{"compound": "Mg-In-Zr-Cu compound MgInZr8Cu2", "space_group": "I4/mmm, tetragonal", "method": "r2SCAN-L", "E_f [eV/atom]": -0.14}
{"compound": "Cd2Sn2AsSb3", "space_group": "C2", "system": "+1.5% uniaxial strain along [100]", "method": "r2SCAN", "average volume per atom [Å^3/atom]": 33.4}
{"compound": "Sr2CaMoO6 (strontium calcium molybdenum oxide)", "space_group": "C2/m, monoclinic", "method": "PBEsol", "E_f [eV/atom]": -2.77}
{"compound": "Au-Ag compound AuAg", "space_group": "Pmmn, orthorhombic", "method": "r2SCAN", "density of electronic states g(E) within roughly 0.2 eV on either side of the Fermi level [states/eV per atom]": 0.308, "G_VRH [GPa]": 28.11, "isotropic Young's modulus in the Voigt–Reuss–Hill (VRH) scheme [GPa]": 78.52, "Hill-averaged Poisson ratio": 0.397, "longitudinal wave velocity of the polycrystalline aggregate [km s⁻¹]": 3.367, "shear sound speed (polycrystalline) [km s⁻¹]": 1.392}
{"compound": "Ta3B2S", "space_group": "P63/mmc, hexagonal", "method": "LDA", "average volume per atom [Å^3/atom]": 12.8}
{"compound": "Cd2Hg2SeS2Te", "space_group": "Pm, monoclinic", "system": "uniaxially strained by +2% along [010]", "method": "r2SCAN", "remark": "without LO-TO splitting", "highest-frequency Γ mode without LO–TO splitting [1/cm]": 256}
{"compound": "HfRu2Si2", "space_group": "I4/mmm", "method": "SCAN", "remark": "doubtful: it includes the strain energy of another functional's geometry", "E_f [eV/atom]": -0.80}
{"compound": "Ni3Si (nickel silicide)", "space_group": "P63/mmc, hexagonal", "method": "r2SCAN", "average volume per atom [Å^3/atom]": 10.4}
{"compound": "Mg3Nb2O8 (magnesium niobium oxide)", "space_group": "C2/m, monoclinic", "system": "uniaxially strained by -3% along [001]", "method": "MACE-MPA-0 (machine-learned potential)", "strain energy [meV/atom]": 5.090, "uniaxial normal stress (compression negative) [GPa]": -4.349}
{"compound": "Hf5C (hafnium carbide)", "space_group": "R-3m, rhombohedral", "method": "r2SCAN+D3(BJ)", "average volume per atom [Å^3/atom]": 19.3}
{"compound": "Gd-Ir-Ga compound GdIr2Ga2", "space_group": "I4/mmm, tetragonal", "system": "uniaxially strained by -2% along [001]", "method": "PBEsol", "remark": "without LO-TO splitting", "highest-frequency Γ mode without LO–TO splitting [1/cm]": 279}
{"compound": "Sc-Ni-Al compound Sc2NiAl", "space_group": "P4/mmm, tetragonal", "method": "r2SCAN", "remark": "without LO-TO splitting", "highest-frequency Γ mode without LO–TO splitting [1/cm]": 287}
{"compound": "In4Sn2SeS", "space_group": "I-4, tetragonal", "method": "LDA", "maximum phonon frequency at Γ (simulation cell) [1/cm]": 231.1, "alloy formation enthalpy from the I-42d parent compounds In2SnSe and In2SnS [meV/atom]": 1.191}
{"compound": "CsFeF6", "space_group": "R-3m", "system": "on the lattice of CsOsF6", "method": "HSE06", "largest local magnetic moment (spin contribution) [μB]": 2.629}
{"compound": "Mo-W compound Mo3W5", "space_group": "Pmm2, orthorhombic", "method": "HSE06", "average volume per atom [Å^3/atom]": 15.9}
{"compound": "Nb-Ni-Cu-In compound NbNiCuIn", "space_group": "F-43m, cubic", "system": "keeping the HfNiCuIn lattice", "method": "PBEsol", "frequency of the lowest Γ-point optical mode (negative values denote imaginary frequencies) [1/cm]": 119.3}